Calculations on a (10-10)-oriented hcp Pd surface [P6<sub>3</sub>/mmc] (t<sub>film</sub> = 14.1 Å) with revPBE yield an average DOS within approximately ±0.2 eV of the Fermi level of 2.055 states/eV per atom.